Computed values

HZO [Pc, no. 7], La replacing Zr adjacent to W replacing Hf, polar orthorhombic phase, Hf and Zr in alternate (001) planes, charge -3, spin 1, about C1 symmetry, nucleus: La with 8 O at 2.22 to 2.65 Å, part of the defect, 3.66 Å from the atom with the most spin / r2SCAN on HSE06 geometries / local spin population from Voronoi analysis: 0.011 electrons